{"formula": "YGaF6(001) surface", "sg": "Fm-3m, #225", "case": "12.2 Å film", "xc": "r2SCAN+D3(BJ)-ATM", "ionization energy [eV]": 8.91}
{"formula": "USb2O6", "sg": "C2/m, #12", "case": "two-dimensional crystal, 2 layers", "xc": "HISS", "ionization energy [eV]": 6.83}
{"formula": "KTiPSe5(001) surface", "sg": "C2/m, #12", "case": "13.1 Å film", "xc": "HSE06 hybrid DFT", "ionization energy [eV]": 6.10}
{"formula": "Pb2CdSnSe4(11-20) surface", "sg": "R3m, #160", "case": "6.3 Å film", "xc": "HSE06 hybrid DFT", "ionization energy [eV]": 4.88}
{"formula": "MgGeF4", "sg": "P1, #1", "case": "two-dimensional crystal, 2 layers", "xc": "rVV10", "ionization energy [eV]": 6.80}
{"formula": "HgNO3I", "sg": "Pnma, #62", "case": "two-dimensional crystal, 2 layers", "xc": "HSEsol", "ionization energy [eV]": 7.72}
{"formula": "CaPtH4(100) surface", "sg": "Immm, #71", "case": "7.7 Å film", "xc": "DFT-LDA", "ionization energy [eV]": 5.62}
{"formula": "Rb2KRhF6(110) surface", "sg": "Fm-3m, #225", "case": "9.4 Å film", "xc": "HSE06 hybrid DFT", "ionization energy [eV]": 6.10}
{"formula": "GdLuO3(001) surface", "sg": "Pnma, #62", "case": "5.6 Å film", "xc": "DFT (PBEsol)", "ionization energy [eV]": 5.43}
{"formula": "InClBr2", "sg": "P1, #1", "case": "two-dimensional crystal, 2 layers", "xc": "mTASK", "ionization energy [eV]": 8.06}
{"formula": "CaCoF4(001) surface", "sg": "I41/a, #88", "case": "10.9 Å film", "xc": "DFT-LDA", "ionization energy [eV]": 5.41}
{"formula": "MgAu2F8", "sg": "C2/m, #12", "case": "two-dimensional crystal, 2 layers", "xc": "r2SCAN+rVV10", "ionization energy [eV]": 8.41}
{"formula": "K2PdS2(100) surface", "sg": "Pbam, #55", "case": "6.8 Å film", "xc": "EV93", "ionization energy [eV]": 2.24}
{"formula": "ZnSnPSb(010) surface", "sg": "Cc, #9", "case": "4.2 Å film", "xc": "HISS", "ionization energy [eV]": 5.58}
{"formula": "In3BiSe(010) surface", "sg": "P21/m, #11", "case": "8.9 Å film", "xc": "DFT-LDA", "ionization energy [eV]": 4.51}
{"formula": "AlBP2(100) surface", "sg": "Pmn21, #31", "case": "12.1 Å film", "xc": "SCAN+rVV10", "ionization energy [eV]": 5.47}